r2SCAN run on wurtz-stannite Cu2HgSiSe4, Mo on the Cu site (Mo_Cu), substituted fraction x = 1/8 finished: substitution energy = 3.20 eV
PBEsol run on φ-AgIn2 [I4/mcm], Cd on the Ag site (Cd_Ag), substituted fraction x = 1/8 finished: substitution energy = 0.32 eV
PBEsol run on tetragonal SrMnP [P4/nmm], Cr on the Mn site (Cr_Mn), substituted fraction x = 1/8 finished: substitution energy = 0.39 eV
HSE06 run on rhombohedral Pt3NiCuAl3 [R3], Li on the Ni site (Li_Ni), substituted fraction x = 1/4 finished: substitution energy = 0.02 eV
PET-OMat-S (machine-learned potential) run on tetragonal Mg2Sc2Ir4B [I4/mmm], N on the B site (N_B), substituted fraction x = 1/4 finished: substitution energy = 1.69 eV
MS-PBEl run on triclinic BiAs2S4 [P1], Te on the As site (Te_As) (site 4 of 4), substituted fraction x = 1/8 (remark: doubtful: it includes the strain energy of another functional's geometry) finished: substitution energy = 0.73 eV
r2SCAN run on trigonal Au2Zn3 [P-3m1], Pd on the Au site (Pd_Au), substituted fraction x = 1/18 finished: substitution energy = -0.43 eV
rev-vdW-DF2 run on orthorhombic Sr5Ga2Bi [Fmmm], Si on the Ga site (Si_Ga), substituted fraction x = 1/8 (remark: doubtful: it includes the strain energy of another functional's geometry) finished: substitution energy = -0.25 eV
PET-OMat-S (machine-learned potential) run on tetragonal BaYMn4P4 [P4/mmm], Se on the P site (Se_P) (4-fold site), substituted fraction x = 1/16 finished: substitution energy = 0.31 eV
HSE06 run on triclinic VNb4O12 [P1], Ti on the Nb site (Ti_Nb) (site 2 of 4), substituted fraction x = 1/8 finished: substitution energy = 0.13 eV
SevenNet-l3i5+D3(BJ) (machine-learned potential) run on chalcopyrite ZnSnSb2, P on the Sn site (P_Sn), substituted fraction x = 1/8 finished: substitution energy = 0.60 eV
r2SCAN+SOC run on tetragonal Zr2WGe2 [P4/mbm], Hf on the Zr site (Hf_Zr), substituted fraction x = 1/12 (remark: doubtful: it includes the strain energy of another functional's geometry) finished: substitution energy = 0.19 eV
HSE06 run on monoclinic Ga3AlN3As [Pm], In on the Ga site (In_Ga) (site 4 of 6), substituted fraction x = 1/12 finished: substitution energy = 0.28 eV
SevenNet-0 (machine-learned potential) run on monoclinic Hf3TiSe6Te2 [P2/m], Sb on the Se site (Sb_Se) (next to 3 Hf), substituted fraction x = 1/24 (remark: doubtful: it includes the strain energy of another functional's geometry) finished: substitution energy = 1.88 eV
r2SCAN run on rhombohedral Mo3S4 [R-3], Sb on the Mo site (Sb_Mo), substituted fraction x = 1/12 finished: substitution energy = 3.71 eV
AM05 run on tetragonal MgY2Te4 [I4_1/amd], Bi on the Te site (Bi_Te), substituted fraction x = 1/16 (remark: doubtful: it includes the strain energy of another functional's geometry) finished: substitution energy = 2.32 eV
HSE06 run on monoclinic Hf2ZrAgN [P2/m], As on the N site (As_N), substituted fraction x = 1/6 finished: substitution energy = 4.91 eV
r2SCAN run on stannite Cu2CdGeTe4, Ti on the Cu site (Ti_Cu), substituted fraction x = 1/8 finished: substitution energy = -0.11 eV
vdW-DF2 run on monoclinic NiBiF5 [C2/c], Pb on the Bi site (Pb_Bi), substituted fraction x = 1/4 (remark: not the ground state; doubtful: it includes the strain energy of another functional's geometry) finished: substitution energy = 0.92 eV
PBEsol run on Zr2Si [I4/mcm], Na substituting for Si, 1 in 8 finished: substitution energy = 5.28 eV
LDA run on YCu6O8 [Fm-3m], N substituting for O, 1 in 32 (remark: doubtful: it includes the strain energy of another functional's geometry) finished: substitution energy = 3.18 eV
r2SCAN run on MnRuFeGa [R3m], Zn substituting for Ga, 1 in 8 (remark: doubtful) finished: substitution energy = 0.72 eV
HSE06 run on tetragonal Si7C [I-42m], B on the C site (B_C), substituted fraction x = 1/8 (remark: doubtful: it includes the strain energy of another functional's geometry) finished: substitution energy = 0.54 eV
rMS-RPBEl run on monoclinic SnGe2 [Cm], As on the Ge site (As_Ge) (site 6 of 8), substituted fraction x = 1/24 (remark: doubtful: it includes the strain energy of another functional's geometry) finished: substitution energy = 0.42 eV
PBEsol run on triclinic Pb7S4Se3 [P1], As on the Se site (As_Se) (site 2 of 3), substituted fraction x = 1/6 (remark: doubtful) finished: substitution energy = 1.54 eV
PET-OMat-S (machine-learned potential) run on cubic Be4FeSi [F-43m], Re on the Fe site (Re_Fe), substituted fraction x = 1/8 finished: substitution energy = 0.46 eV
HSE06 run on trigonal Pd2In3 [P-3m1], Mn on the Pd site (Mn_Pd), substituted fraction x = 1/12 finished: substitution energy = 1.73 eV
PBEsol run on Cd3HgTe4 [I-42m], Se substituting for Te, 1 in 16 finished: substitution energy = -0.24 eV
r2SCAN run on triclinic NiCu7Zn4 [P-1], Au on the Cu site (Au_Cu) (next to 7 Cu, 2 Ni and 3 Zn), substituted fraction x = 1/14 finished: substitution energy = -0.02 eV
PET-MAD-S 1.6 (machine-learned potential) run on SnSb3 [Pmm2], Bi substituting for Sb (next to 2 Sb and 4 Sn), 1 in 24 finished: substitution energy = 0.13 eV
r2SCAN run on tetragonal TaNi6Zn [P4/mmm], Sn on the Ta site (Sn_Ta), substituted fraction x = 1/4 finished: substitution energy = 1.27 eV
r2SCAN+rVV10 run on orthorhombic BaNi2Cu3 [Cmcm], Pd on the Ni site (Pd_Ni), substituted fraction x = 1/8 finished: substitution energy = -0.57 eV